Task: estimate the PBEsol result for NaLi2AcP2 in P-3m1, No. 164.
Answer: hole effective mass mh* harmonically averaged over directions 0.436 mₑ, isotropic shear modulus μ (Hill approximation) 42.30 GPa, VRH-averaged elastic modulus E 100.2 GPa, C11 113.5 GPa and C12 25.57 GPa

Task: estimate the rSCAN result for TiMnPtAl in F-43m.
Answer: hole effective mass mh* harmonically averaged over directions 0.447 mₑ

Q: What does HSE06 give for Li6PO5I in F-43m (+3% biaxial strain in the (001) plane, other dimensions held) (remark: doubtful)?
A: The hole effective mass mh* harmonically averaged over directions is 2.996 mₑ.

Q: What does r2SCAN give for PdSiS in Pca21?
A: The hole effective mass mh* harmonically averaged over directions is 0.401 mₑ, the isotropic shear modulus μ (Hill approximation) is 67.70 GPa, the VRH-averaged elastic modulus E is 172.2 GPa, the ν_VRH is 0.272 and the longitudinal wave velocity of the polycrystalline aggregate is 6.208 km/s.

Task: estimate the N12 result for C4H6N4O3S2 in P-1, No. 2 (P = 3 GPa) (remark: doubtful).
Answer: hole effective mass mh* harmonically averaged over directions 4.982 mₑ

Q: What does LDA give for PbCdSTe in R3m, No. 160?
A: The hole effective mass mh* harmonically averaged over directions is 0.323 mₑ.

Task: estimate the SCAN+rVV10 result for Sr2UCdO6 in Fm-3m (remark: doubtful).
Answer: hole effective mass mh* harmonically averaged over directions 1.109 mₑ

Task: estimate the HSE06+D3 result for C7H8O2S in P-1, No. 2 (remark: doubtful).
Answer: hole effective mass mh* harmonically averaged over directions 4.077 mₑ

Task: estimate the LDA result for Rb2SiF6 in Fm-3m, No. 225 (remark: doubtful).
Answer: hole effective mass mh* harmonically averaged over directions 8.184 mₑ

Task: estimate the r2SCAN result for Li2BaSiO4 in I-42m (on the lattice of Li2BaGeO4).
Answer: hole effective mass mh* harmonically averaged over directions 1.383 mₑ

Q: What does PBEsol give for LaPS in Pnma, No. 62 (+3% strain applied along the [100] axis) (remark: doubtful: the gap is so narrow that the bands may be inverted)?
A: The hole effective mass mh* harmonically averaged over directions is 1.819 mₑ.

Task: estimate the HSE06 result for RbAsS3 in Immm (remark: doubtful).
Answer: hole effective mass mh* harmonically averaged over directions 1.189 mₑ

Q: What does mTASK give for Pb3ZnSe3Te in Pmm2?
A: The hole effective mass mh* harmonically averaged over directions is 0.593 mₑ.

Task: estimate the LDA result for ordered Mg0.5Hg0.5S in P21/m, No. 11.
Answer: hole effective mass mh* harmonically averaged over directions 0.397 mₑ

Task: estimate the MGGAC result for SrAg2C2O6 in P-3, No. 147 (remark: doubtful).
Answer: hole effective mass mh* harmonically averaged over directions 2.630 mₑ

Task: estimate the PBEsol result for Cs2MoOBr5 in I4mm, No. 107.
Answer: hole effective mass mh* harmonically averaged over directions 2.106 mₑ and maximum site-projected spin moment 0.802 μ_B

Q: What does MS-B86bl give for Pb2CdSnSe4 in R3m, No. 160?
A: The hole effective mass mh* harmonically averaged over directions is 0.269 mₑ.

Q: What does r2SCAN+D3(BJ) give for YSiTe3 in P-31m, No. 162 (remark: doubtful)?
A: The hole effective mass mh* harmonically averaged over directions is 0.411 mₑ.

Task: estimate the r2SCAN result for zincblende AlP.
Answer: hole effective mass mh* harmonically averaged over directions 0.363 mₑ

Q: What does GLLB-SC give for InS in Pnnm, No. 58 ([010], [001] shear strain component = +3%)?
A: The hole effective mass mh* harmonically averaged over directions is 0.606 mₑ.

Q: What does r2SCAN give for CsICl6 in R-3, No. 148 (remark: doubtful: two programs disagree under PBEsol)?
A: The hole effective mass mh* harmonically averaged over directions is 2.094 mₑ.

Task: estimate the PBEsol result for Ag2SiS3 in P21/c, No. 14 (+3% (001) biaxial strain, out-of-plane dimension fixed).
Answer: hole effective mass mh* harmonically averaged over directions 1.232 mₑ, strain energy 7.450 meV atom⁻¹ and mean in-plane stress σ∥ (positive = tensile) 1.113 GPa

Task: estimate the N12 result for ordered Al0.25Ga0.75N in Amm2, No. 38.
Answer: hole effective mass mh* harmonically averaged over directions 0.733 mₑ

Task: estimate the HLE16 result for HgB2GeO6 in R-3, No. 148 (remark: doubtful).
Answer: hole effective mass mh* harmonically averaged over directions 2.247 mₑ